Calculated properties

| Formula | Symmetry | System | Functional | Remark | Result |
|---|---|---|---|---|---|
| BTeZr2 | R-3m, rhombohedral | - | HSE12s | - | N(E) within ~0.2 eV of E_F 0.353 states/eV per atom; avg. Fermi velocity v_F 6.011 10⁵ m/s |
| yttrium gallium silicide (Y2GaSi2) | Immm, orthorhombic | - | optB88-vdW | - | N(E) within ~0.2 eV of E_F 0.485 states/eV per atom |
| V-Pd compound V3Pd4 | P6/mmm, hexagonal | - | r2SCAN | - | N(E) within ~0.2 eV of E_F 0.845 states/eV per atom |
| Ti-Ru compound TiRu2 | P-6m2, hexagonal | lattice parameters set to MoRu2 values | WC | - | N(E) within ~0.2 eV of E_F 1.111 states/eV per atom |
| InAu2Al | P4/mmm | - | HSE06 | - | N(E) within ~0.2 eV of E_F 0.302 states/eV per atom; avg. Fermi velocity v_F 12.75 10⁵ m/s |
| Zn-Co-Al compound ZnCo3Al2 | P4/mmm, tetragonal | lattice parameters set to MgCo3Al2 values | r2SCAN | - | N(E) within ~0.2 eV of E_F 0.334 states/eV per atom; ħω_p (directional average) 4.026 eV; Drude ħω_p (ab-plane component) 4.264 eV; intraband plasma energy for polarisation parallel to the c axis 3.502 eV; product of resistivity and electron mean free path, averaged over directions 15.35 10⁻¹⁶ Ω m²; basal-plane ρλ 13.57 10⁻¹⁶ Ω m² |
| Mo-Pt-Au compound MoPt2Au2 | P-3m1, trigonal | -1% axial strain in the [1-100] direction | HISS | - | N(E) within ~0.2 eV of E_F 0.522 states/eV per atom; E_strained − E_unstrained 1.518 meV per atom; uniaxial stress (tension positive) -2.768 GPa |
| F2Fe2OPb2S2 | I4/mmm, tetragonal | P = 2 GPa | PBEsol | - | N(E) within ~0.2 eV of E_F 0.517 states/eV per atom; maximum local spin moment 2.871 Bohr magnetons |
| Ca-La-Pt-Zn compound CaLaPt2Zn2 | P-3m1, trigonal | lattice parameters set to SrLaPt2Zn2 values | PBEsol+SOC | doubtful | N(E) within ~0.2 eV of E_F 0.592 states/eV per atom |
| V-Pd compound VPd | Pmma, orthorhombic | - | optPBE-vdW | - | N(E) within ~0.2 eV of E_F 1.323 states/eV per atom; avg. Fermi velocity v_F 2.610 10⁵ m/s |
| AgLaPt | P4/nmm | on the lattice of MgLaPt | r2SCAN+SOC | - | N(E) within ~0.2 eV of E_F 0.456 states/eV per atom |
| Mg2ScPd3 | P4/mmm | - | BEEF-vdW | - | N(E) within ~0.2 eV of E_F 0.464 states/eV per atom |
| strontium nickel silicide (SrNi2Si2) | I4/mmm, tetragonal | -3.6% (001) biaxial strain | LDA (VWN) | - | N(E) within ~0.2 eV of E_F 0.580 states/eV per atom |
| HfNbGaC | P-3m1 | - | MS-PBEl | - | N(E) within ~0.2 eV of E_F 0.279 states/eV per atom |
| VRh2Ni | P4/mmm | on the lattice of TiRh2Ni | r2SCAN+rVV10 | doubtful | N(E) within ~0.2 eV of E_F 0.567 states/eV per atom; avg. Fermi velocity v_F 3.588 10⁵ m/s; spin polarisation of the electronic states near the Fermi level -47.30 %; maximum local spin moment 0.655 Bohr magnetons |
| Mo-Pt-Ni compound MoPtNi2 | I-4m2, tetragonal | - | HSE06 | - | N(E) within ~0.2 eV of E_F 0.561 states/eV per atom; avg. Fermi velocity v_F 4.120 10⁵ m/s |
| yttrium silver telluride (Y2Ag2Te) | P-6m2, hexagonal | - | r2SCAN+SOC | - | N(E) within ~0.2 eV of E_F 0.944 states/eV per atom |
| CsRbCd2Bi2 | P4mm | - | PBEsol | - | N(E) within ~0.2 eV of E_F 0.125 states/eV per atom; VRH shear modulus G 9.17 GPa; Young's modulus (Voigt–Reuss–Hill average) 23.43 GPa; c11 38.80 GPa; c12 10.07 GPa; c13 10.72 GPa |
| Mo-Ir compound Mo7Ir | Pm-3, cubic | - | PBEsol | doubtful | N(E) within ~0.2 eV of E_F 0.726 states/eV per atom |
| zirconium arsenide (Zr2As) | P4/nmm, tetragonal | - | PBEsol | - | N(E) within ~0.2 eV of E_F 0.589 states/eV per atom |
| YGe3 | Cmcm | - | v2-sregTM | - | N(E) within ~0.2 eV of E_F 0.307 states/eV per atom |
| Pt2S3Te | P3m1, trigonal | +3% biaxial (0001) strain at constant perpendicular cell length | r2SCAN+D3(BJ) | - | N(E) within ~0.2 eV of E_F 0.108 states/eV per atom; E_strained − E_unstrained 25.51 meV per atom; mean in-plane normal stress in the tension-positive convention 6.435 GPa |
| Ni-Cu-In-Sn compound Ni2Cu2InSn | I4mm, tetragonal | - | vdW-DF2 | - | N(E) within ~0.2 eV of E_F 0.527 states/eV per atom |
| Hf2NbSe2Te4 | P3m1, trigonal | - | HSE06 | - | N(E) within ~0.2 eV of E_F 0.313 states/eV per atom |